the reaction SiF2CH3* → SiFCH3* + F* on Co/Si-terminated CoSi(100) by optB88-vdW//rev-vdW-DF2 (remark: not checked against measurements) => reaction energy (each species adsorbed separately) 0.53 eV